Calculated properties

Formula & Space group & Case & Theory & Remark & Result \\
\hline
ScMg$_{4}$Na & F$\bar{4}$3m, cubic & neutral Mg antisite on the Sc site, supercell of 24 atoms & GGA-PBEsol & - & density of states within about 0.4 eV of the Fermi level 0.721 states/eV per atom \\
GeSi$_{4}$C & P3m1, trigonal & - & GGA-PBEsol & - & density of states within about 0.4 eV of the Fermi level 0.136 states/eV per atom \\
Zr6CN5 & P2/m & P substituting for N (site 3 of 3), 1 in 10 & DFT-LDA & - & density of states within about 0.4 eV of the Fermi level 0.315 states/eV per atom \\
MoVW$_{2}$ScHf & Cm, monoclinic & - & GGA-PBEsol & - & density of states within about 0.4 eV of the Fermi level 1.139 states/eV per atom; energy of mixing from HfScW2Mo2 and HfScW2V2 in the Imm2 structure -17.50 meV/atom \\
Si$_{2}$CGe & P3m1, trigonal & substitutional B impurity at the C site (site 2 of 2), 25% B doping & GGA-PBE & - & density of states within about 0.4 eV of the Fermi level 0.153 states/eV per atom \\
MoTiC & P3m1, trigonal & substitutional O impurity at the C site, 11.1% O doping & GGA-PBEsol & - & density of states within about 0.4 eV of the Fermi level 0.542 states/eV per atom \\
CoNi2PdSi8 & Pmm2 & - & LAK & - & density of states within about 0.4 eV of the Fermi level 0.176 states/eV per atom \\
Ga$_{3}$CuCo & P3m1, trigonal & substitutional Ir impurity at the Co site, 1/6 substitution & GGA-PBE & - & density of states within about 0.4 eV of the Fermi level 0.331 states/eV per atom \\
NiCo$_{2}$Fe & Cmmm, orthorhombic & substitutional Al impurity at the Ni site, 25% Al doping & GGA-PBE & - & density of states within about 0.4 eV of the Fermi level 1.136 states/eV per atom; spin polarisation near the Fermi level -57.97 %; net spin moment of the cell 23.96 μB; largest spin moment on one atom 2.556 μB \\
PbCdTe2 & R-3m & Bi substituting for Cd, 14.3% Bi & GGA-PBE & - & density of states within about 0.4 eV of the Fermi level 0.167 states/eV per atom \\
Pd & Fm-3m & Al substituting for Pd, 1 in 27 & LDA (VWN) & - & density of states within about 0.4 eV of the Fermi level 1.520 states/eV per atom \\
In$_{8}$NiCuAg$_{2}$ & P422, tetragonal & - & GGA-PBEsol & - & density of states within about 0.4 eV of the Fermi level 0.391 states/eV per atom; energy of mixing from AgCuIn4 and AgNiIn4 in the I422 structure -0.844 meV/atom \\
ReMo$_{3}$S$_{8}$ & Pmm2, orthorhombic & substitutional As impurity at the S site (site 4 of 4), 1/16 substitution & DFT-LDA & - & density of states within about 0.4 eV of the Fermi level 0.282 states/eV per atom \\
L12 Sn$_{3}$La & Pm$\bar{3}$m, cubic & substitutional Sb impurity at the Sn site, 1/24 substitution & rSCAN & - & density of states within about 0.4 eV of the Fermi level 0.549 states/eV per atom \\
TaMo3S5Se3 & Pm & - & PBE+D3(BJ) & - & density of states within about 0.4 eV of the Fermi level 0.233 states/eV per atom \\
NbMo3S8 & Pmm2 & - & LDA (VWN) & doubtful & density of states within about 0.4 eV of the Fermi level 0.239 states/eV per atom \\
Pt & - & - & GGA-PBE & doubtful & density of states within about 0.4 eV of the Fermi level 1.564 states/eV per atom \\
L12-ordered PtFe$_{3}$ & - & substitutional Co impurity at the Fe site, 16.7% Co doping & rSCAN & - & density of states within about 0.4 eV of the Fermi level 0.799 states/eV per atom; spin polarisation near the Fermi level -68.33 %; net spin moment of the cell 17.43 μB; largest spin moment on one atom 3.062 μB \\
Cs2KAgF6 & Fm-3m & Rb substituting for K, 1 in 4 & GGA-PBEsol & doubtful: the average over energy may be far from the value at the Fermi level itself, and can even change the other way & density of states within about 0.4 eV of the Fermi level 0.546 states/eV per atom \\
Ta3Nb2VN6 & P3 & neutral Nb vacancy (6-fold site), 36-atom cell & r²SCAN & - & density of states within about 0.4 eV of the Fermi level 0.240 states/eV per atom \\
InCuSe$_{2}$ & R3m, rhombohedral & substitutional Cd impurity at the In site, 1/7 substitution & PBE+D3(BJ) & - & density of states within about 0.4 eV of the Fermi level 0.144 states/eV per atom \\
Al$_{6}$Zn & R$\bar{3}$m, rhombohedral & neutral Al vacancy (site 1 of 3), supercell of 28 atoms & r²SCAN & - & density of states within about 0.4 eV of the Fermi level 0.365 states/eV per atom \\
Mo$_{6}$Ti & P$\bar{1}$, triclinic & neutral Mo vacancy (next to 8 Mo), supercell of 28 atoms & GGA-PBE & - & density of states within about 0.4 eV of the Fermi level 0.768 states/eV per atom \\
Pt$_{3}$SSe$_{5}$ & Cm, monoclinic & - & rev-vdW-DF2 & - & density of states within about 0.4 eV of the Fermi level 0.265 states/eV per atom \\
NiPdSi$_{2}$ & Pmn2$_{1}$, orthorhombic & - & GGA-PBE & - & density of states within about 0.4 eV of the Fermi level 0.307 states/eV per atom \\
ordered Hf$_{0.25}$Ti$_{0.75}$ & P4/mmm, tetragonal & - & DFT-LDA & - & density of states within about 0.4 eV of the Fermi level 1.728 states/eV per atom \\
ordered Sn$_{0.5}$Ge$_{0.5}$Te & Pmn2$_{1}$, orthorhombic & - & DFT-LDA & - & density of states within about 0.4 eV of the Fermi level 0.128 states/eV per atom \\
AlZr$_{2}$ & I4/mcm, tetragonal & neutral N at an interstitial site, supercell of 24 atoms & GGA-PBE & - & density of states within about 0.4 eV of the Fermi level 0.963 states/eV per atom \\
Tl$_{2}$Au & I4/mcm, tetragonal & - & PBE+D3(BJ) & - & density of states within about 0.4 eV of the Fermi level 0.436 states/eV per atom \\
FeNiB2 & Amm2 & - & GGA-PBEsol & - & density of states within about 0.4 eV of the Fermi level 0.459 states/eV per atom; spin polarisation near the Fermi level -4.67 %; largest spin moment on one atom 0.939 μB \\
TiSeS & P$\bar{3}$m1, trigonal & neutral Se vacancy, supercell of 24 atoms & GFN1-xTB (tight binding) & doubtful: it relaxed to a cell whose proportions differ from the given one's by over 8% & density of states within about 0.4 eV of the Fermi level 0.908 states/eV per atom \\
Ga$_{6}$N$_{5}$As & P3m1, trigonal & substitutional Sn impurity at the Ga site (site 2 of 6), 16.7% Sn doping & SCAN & - & density of states within about 0.4 eV of the Fermi level 0.190 states/eV per atom \\